DFT results

Compound, System, Method, Remark, Estimated asymptotic outward kinetic energy of S for an initial recoil energy of 6.542 eV [eV], Estimated asymptotic outward kinetic energy of S for an initial recoil energy of 7.999 eV [eV]
S-modified Cu(110) (11.2 S nm⁻² added to the bare surface), "recoil ejection of S from the surface, kick along the outward normal to the S atom, which has 4 S-Cu bonds to the surface and is outermost, 0.72 nm² cell at 0 K", r2SCAN molecular dynamics, not checked against measurements, 0.50, 2.16